First-principles data

At the the study of a defect (r2SCAN, against HSE06's band edges, with one trapped carrier's self-interaction removed) level, a F interstitial defect in Sr2Ga2O5 (Pbca, no. 61) shows a defect formation energy (DFE) with E_F at the center of the band gap, under defect-favoring growth conditions of 1.81 eV and a fluorine interstitial defect formation energy relative to the pure element, with the Fermi level at midgap of -2.37 eV.
According to DFT-r2SCAN, TiV4W (C2/m, no. 12) has a net spin moment of 0.00 Bohr magnetons per atom.
According to r2SCAN+rVV10, Cs4MgBr6 (R-3c) has a net spin moment of 0.00 Bohr magnetons per atom.
According to the study of a defect (r2SCAN, against HSE06's band edges), a Ga interstitial defect in ordered Sn0.25Ge0.5Si0.25 (I-42d, no. 122) has a defect formation energy (DFE) with E_F at the center of the band gap, under defect-favoring growth conditions of 2.49 eV and an interstitial formation energy at mid-gap (elemental reference) of 2.49 eV.
At the r2SCAN+U level, Ba8CdNi7F32 (P1, no. 1) (remark: the magnetic order is undecided) shows a maximum local magnetic moment of 1.73 μB, a J_s of 0.03 T and an energetic preference for ferromagnetism over the lowest-lying alternative ordering of -24 meV per magnetic atom.
At the DFT-r2SCAN level, RuRh (P-3m1) shows a V/N of 13.6 A^3/atom.
According to G₀W₀@r2SCAN (with r2SCAN's spin-orbit coupling added), CdSiN2 (Pna21, no. 33) has a calculated direct QP gap (G₀W₀+SOC) of 3.59 eV and a calculated energy of the minimum direct gap above E_g in G₀W₀ with SO coupling of 0.56 eV.
At the the study of doping limits (r2SCAN+rVV10, against HSE06's band edges) level, Ca2Bi2Se5 (P-3m1, no. 164) shows a CBM energy minus n-type Fermi-level pinning energy of 0.30 eV, a p-type pinning level E_pin − E_VBM of 0.34 eV and a larger of the n-type and p-type doping limits of 0.34 eV.
According to DFT-HSE06, ordered MgSe0.2S0.8 (I4/mmm, no. 139) has a V/N of 18.1 A^3/atom.
At the HSE06 with spin-orbit coupling where it matters level, Ti2SnO6 (P-31m, no. 162) shows an electron effective mass m* of 0.82 m_e.
According to DFT-r2SCAN, Sr2Pd6Ge (C2/m) has a crystallographic density D_x of 8.57 g/cm^3, a formation energy with respect to competing phases of 24 meV/atom, a cohesive energy of 4.17 eV per atom and a DOS at the Fermi level of 0.25 per eV per atom.
At the r2SCAN+rVV10 level, the CdZn2Te3 (130) surface (Imm2, no. 44) shows a surface energy of 0.52 J/m2.